Calculated properties

- SrCo₂Sb₂ (I4/mmm): r2SCAN meta-GGA Co quadrupolar coupling magnitude 40.3 MHz, highest nuclear quadrupole resonance frequency of cobalt 8.64 MHz, V_zz at the Sb nucleus 20.5 ×10²¹ V/m², asymmetry parameter η of the Sb EFG tensor 0.00, Sb quadrupolar coupling magnitude 269 MHz, highest nuclear quadrupole resonance frequency of antimony 80.6 MHz
- C9H20ClO3PV (P-1): HSE06 hybrid DFT theoretical VBM–CBM gap 4.53 eV